DFT results

Compound & Symmetry & System & Functional & Remark & Result \\
\hline
SmBi2O4Br & No. 123 & - & MACE-MPA-0 (machine-learned potential) & - & min. optical phonon freq. at Γ (imag. as negative) 51.09 cm⁻¹ \\
BaSrS2O8 & No. 164 & - & r²SCAN & - & atomic volume 17.0 A^3/atom \\
LaScP2 & P4/mmm & - & WC & - & density of states N(E) averaged over approximately EF ± 0.2 eV 0.140 states/eV per atom \\
InSbO4 & No. 141 & - & DD-RSH-CAM & - & theoretical smallest valence-to-conduction band gap at the same k-point 3.572 eV \\
ScTi2Zn6 & No. 191 & - & HSE & doubtful: it includes the strain energy of another functional's geometry & heat of formation -0.21 eV/atom \\
Zn2STe & R3m & +2% biaxial strain in the (10-10) plane & Stillinger-Weber (force field) & - & atomic volume 24.8 A^3/atom \\
Ti3VCN & No. 44 & - & r²SCAN & - & heat of formation -1.01 eV/atom \\
Hf2ZrC3 & I4/mmm & - & r²SCAN & - & ρab (phonon-limited, 300 K) 16.45 μΩ·cm; phonon contribution to the c-axis resistivity at 300 K 15.71 μΩ·cm; electron-phonon interaction constant lambda 0.194; electron mean free path λ (300 K) 21.70 nm \\
In2SeS & No. 8 & uniaxially strained by +2% along [010], zero transverse strain & DD-r2SCANH & - & theoretical smallest valence-to-conduction band gap at the same k-point 2.165 eV \\
BiCuO2 & P63/mmc & - & TPSSh & - & theoretical energy gap 1.15 eV \\
TaNbWZn & No. 139 & - & GGA-PBEsol & - & isotropic aggregate VP 4.937 km s⁻¹; transverse sound velocity vt of the polycrystalline aggregate 2.625 km s⁻¹; elastic Debye temperature θD 345.8 K \\
CrMo2Ir6Zn3 & Cmmm & - & GGA-PBEsol & - & min. optical phonon freq. at Γ (imag. as negative) 102.9 cm⁻¹ \\
Mg4SSe2Te & C2/m & - & GGA-PBEsol & doubtful & average electron effective mass 0.28 m0 \\
InB2N3 & P3m1 & - & SevenNet-l3i5 (machine-learned potential) & - & G_VRH 70.87 GPa; Young's modulus E in the Hill approximation 189.6 GPa; elastic modulus C11 234.5 GPa; elastic modulus C12 122.0 GPa; elastic modulus C13 143.9 GPa; elastic modulus C33 639.1 GPa \\
Pd2Sn3 & P-3m1 & on the lattice of Pd2Ga3 & HSE & without LO-TO splitting & highest phonon wavenumber at q = 0 (without LO–TO splitting) 265 cm⁻¹ \\
HfGe2N4 & No. 122 & - & DFT-LDA & doubtful: it includes the strain energy of another functional's geometry & ΔH_mix relative to Hf3N4 (I-43d) and Ge3N4 (I-43d) 107.4 meV per atom \\
CdIn2SnO6 & R3 & -1.5% uniaxial strain along [1-100] & r²SCAN & - & min. optical phonon freq. at Γ (imag. as negative) 106.2 cm⁻¹; average high-frequency dielectric constant 4.416; long-wavelength index of refraction (isotropic average) 2.101 \\
A15 Ti3Au & - & - & r²SCAN & - & density of states N(E) averaged over approximately EF ± 0.4 eV 0.992 states/eV per atom \\
Zn5CdTe6 & No. 157 & - & GGA-PBEsol & - & hole effective mass (harmonic mean over directions) 0.213 m0; G_VRH 21.51 GPa; Young's modulus E in the Hill approximation 56.18 GPa; highest Γ-point phonon frequency of the simulation cell 187.3 cm⁻¹; ΔH_mix relative to ZnTe (P63mc) and CdTe (P63mc) 3.536 meV per atom; polycrystalline Poisson's ratio ν (Hill average) 0.306 \\
CoNi3 & No. 139 & - & PBEsol+DMFT & - & maximum long-time d-shell magnetic moment in the paramagnetic phase 1.311 μB; largest unscreened (instantaneous) d-shell local moment 1.762 μB; quasiparticle mass renormalisation 2.689 \\
Ga7P2As5 & No. 160 & - & r2SCAN+D3(BJ)-ATM & - & atomic volume 21.8 A^3/atom \\
InGa7As8 & No. 160 & - & r²SCAN & - & theoretical energy gap 0.50 eV \\
MgSnCu3Ag & No. 160 & - & HSE12s & - & atomic volume 16.1 A^3/atom \\
Zr2PtS6 & P-3m1 & - & HSE06+D3 & - & atomic volume 21.6 A^3/atom \\